DFT results

Crystal	Space group	Case	Theory	Remark	Result	experiment
SrSn3F12	C2	-	r2SCAN meta-GGA	-	net magnetic moment μ 0.0 μB/atom	-
TiPt2Zn	Pmmn	(001) surface	r2SCAN meta-GGA	on (001), next to Pt and Ti	dissociative chemisorption energy of H2 with fragments on neighbouring sites at the r²SCAN level -0.45 eV	-
ordered BeSiSb0.5As1.5	C2	-	DD-r2SCANH with spin-orbit coupling	-	theoretical bandgap 1.4 eV	-
TlBiS2 (thallium bismuth disulfide)	P63/mmc	(0001) surface	r2SCAN meta-GGA	may be polar	E_surf 0.7 J m-2	-
Ni2VPb	Pmm2	-	r2SCAN meta-GGA	-	cell volume per atom 16 Å^3/atom	-
TlBa15W7TcO40	Cm	(20-1) surface	r2SCAN meta-GGA	-	E_surf 0.5 J m-2	-
As2Se3 (diarsenic triselenide)	Cc	-	r2SCAN+D4	-	density ρ 4.43 g/cm3; decomposition energy (negative if stable) 29 meV per atom	As2Se3 (amorphous): density = 4.63 g/cm³
Fe3Co14Ni6B6	R-3m	-	r2SCAN meta-GGA	-	cell volume per atom 10 Å^3/atom	-
Lu2OsAl3 (10-10) surface	P63/mmc	-	r2SCAN meta-GGA	-	E_surf 1.5 J m-2	-
LiCuAl (11-20) surface	P3m1	-	r2SCAN meta-GGA	-	E_surf 1.1 J m-2	-
TiTa2AlB4	P63/mmc	-	r2SCAN meta-GGA	-	cell volume per atom 11 Å^3/atom	-
Cu21W11Se2S42	C2	-	r2SCAN meta-GGA	-	shear modulus 15 GPa; Young's modulus of elasticity 36 GPa	-